{"formula": "HfNbMoZn", "sg": "P4mm", "xc": "r²SCAN", "C11 [GPa]": 248, "C12 [GPa]": 133, "C13 [GPa]": 108, "C33 [GPa]": 210, "C44 [GPa]": 40.4, "C66 [GPa]": 47.3}